Simulation summary

DyRh3IrPb (R3m, #160) / r²SCAN (remark: 4f moments left out) / magnetization M 0.0 μB/atom
K2OsSnH6 (Fm-3m, #225) / r²SCAN / magnetization M 0.0 μB/atom